| Compound | Space group | Functional | N(E) within ~0.4 eV of E_F [states/eV per atom] |
|---|---|---|---|
| RhPtCo3Al10 | #6 | PBEsol | 0.427 |